Simulation summary

NiLa2 [No. 12] by DFT-PBEsol -> formation energy -0.20 eV/atom
RbCrF6 [R-3] by DFT-HSE06 (remark: doubtful: it includes the strain energy of another functional's geometry) -> formation energy -2.44 eV/atom
LuNiPb [P-62m] by DFT-HSE06 -> formation energy -0.50 eV/atom
AlB2-type Ga2Ba [No. 191] by DFT-PBEsol -> formation energy -0.49 eV/atom
Au2SiTe4 [No. 121] by r2SCAN+SOC (remark: doubtful: it includes the strain energy of another functional's geometry) -> formation energy -0.01 eV/atom
Sn2Co4YGe4 [No. 121] by DFT-r2SCAN -> formation energy -0.24 eV/atom
Sr8ZnAg [Cmmm] by r2SCAN+rVV10 -> formation energy -0.06 eV/atom
AlInV4C2 [No. 187] by r2SCAN+D3(BJ)-ATM -> formation energy -0.53 eV/atom
Cu3Mg3Ca [No. 176] by r2SCAN+D3(BJ)-ATM -> formation energy -0.03 eV/atom
Al2NbTa2 [No. 127] by r2SCAN+SOC (remark: doubtful: it includes the strain energy of another functional's geometry) -> formation energy -0.27 eV/atom
CuScSe2 [No. 156] by DFT-r2SCAN -> formation energy -1.29 eV/atom
Hg3Cd3MgS7 [No. 8] by BEEF-vdW (remark: doubtful: it includes the strain energy of another functional's geometry) -> formation energy -0.52 eV/atom
Al2GaCuRh2Hf3 [No. 38] by DFT (LDA) (remark: doubtful: it includes the strain energy of another functional's geometry) -> formation energy -0.72 eV/atom
Al6Ga2Co [No. 189] by OFR2 (remark: doubtful: it includes the strain energy of another functional's geometry) -> formation energy -0.16 eV/atom
Zr6Ni2Li3CuAl6 [P-6] by DFT-r2SCAN -> formation energy -0.37 eV/atom
Zr6N5O [No. 12] by TM (remark: doubtful: it includes the strain energy of another functional's geometry) -> formation energy -2.01 eV/atom